With ωB97X-D3(BJ), we obtain for the transition state of the gas-phase protolysis W(CH3)5F + HF → W(CH3)4F2 + CH4 (singlet path) a H-C distance (forming bond) of 1.44 Å and a H-C Mayer bond order (forming bond) of 0.34.
Calculations on the reactant complex of the gas-phase protolysis Ti(N(CH3)2)3Cp + CH3OH → Ti(N(CH3)2)3(CH3O) + CpH (multiplicity: singlet) with ωB97X-D3(BJ) yield a H-C distance (bond that the reaction forms) of 2.85 Å and a H-C Mayer bond order (bond that the reaction forms) of 0.00.
With ωB97X-D3(BJ), we obtain for the transition state of the gas-phase protolysis Pt(CH3)3Cp + CH3OH → Pt(CH3O)(CH3)3 + CpH (on the singlet surface) a H-C distance (forming bond) of 1.21 Å and a H-C Mayer bond order (forming bond) of 0.68.